{"formula": "FeAl2O4", "sg": "I41/amd", "case": "Ag substituting for Fe, 1 in 4", "xc": "PBEsol", "remark": "doubtful", "density of states within about 0.4 eV of the Fermi level [states/eV per atom]": 0.275, "spin polarisation near the Fermi level [%]": -34.01}